Calculations on LaLuGa2O6 (C2/c) with r²SCAN yield a formation energy of -2.98 eV atom⁻¹.
With r2SCAN+rVV10, we obtain for Y2Ni2S5 (P4/mmm) a formation energy of -1.29 eV atom⁻¹.